{"compound": "tetragonal PbLiSeF", "space_group": "P4/nmm", "method": "r²SCAN-L", "average volume per atom [Å^3/atom]": 19.1}
{"compound": "tetragonal Zr-Mo-Ir compound Zr4MoIr3", "space_group": "I4/mmm", "method": "DFT (PBEsol)", "average volume per atom [Å^3/atom]": 17.4}
{"compound": "C28F14O6", "space_group": "P21/c", "method": "SevenNet-0+D3(BJ) (machine-learned potential)", "formation energy from the elements [eV per atom]": -0.68}
{"compound": "Pb4CdTe5", "space_group": "I4/mmm", "system": "-1% biaxial strain in the (001) plane", "method": "PET-OMAD-S (machine-learned potential)", "total energy per atom referenced to zero strain [meV per atom]": 2.411, "average in-plane stress (tensile positive) [GPa]": -1.226}
{"compound": "orthorhombic lithium aluminum selenide LiAlSe2", "space_group": "Fdd2", "method": "SCAN", "median energy of optical transitions [eV]": 6.722}
{"compound": "monoclinic barium strontium lead sulfide BaSrPb2S4", "space_group": "P2/m", "system": "in the unit cell of BaSrPb2Se4", "method": "DFT (PBEsol)", "Hill shear modulus [GPa]": 23.95, "Young's modulus (Voigt–Reuss–Hill average) [GPa]": 57.98, "Poisson's ratio from the Hill-averaged bulk and shear moduli": 0.211, "longitudinal sound velocity v_l (polycrystalline) [km s⁻¹]": 3.540, "transverse wave speed c_T in a polycrystalline solid [km s⁻¹]": 2.143}
{"compound": "tetragonal Nb-W-Co compound NbW4Co5", "space_group": "P4/mmm", "method": "WC", "density of states within about 0.2 eV of the Fermi energy [states/eV per atom]": 1.277}
{"compound": "tetragonal strontium copper oxide SrCu2O2", "space_group": "I4_1/amd", "system": "(001) biaxial strain, ε_∥ = +2%, ε_⊥ = 0", "method": "DFT (PBEsol)", "hole effective mass m_h* harmonically averaged over directions [m0]": 0.750, "total energy per atom referenced to zero strain [meV per atom]": 4.576, "average in-plane stress (tensile positive) [GPa]": 2.725}